Calculations on ordered Sn0.25Ge0.125Si0.625 (space group No. 35) with MS0 yield a heat of formation of 0.15 eV/atom. With r2SCAN, we obtain for V3Nb3Ir2 (space group R32) a heat of formation of -0.48 eV/atom. With PBEsol, we obtain for Ca3Ru2Au (space group No. 123) a heat of formation of 0.16 eV/atom. Calculations on CaAg2In (space group No. 225) with r2SCAN-L yield a heat of formation of -0.28 eV/atom.